BiGe$_{2}$O$_{5}$Sb in P3m1; rev-vdW-DF2; enthalpy of formation: -0.98 eV/atom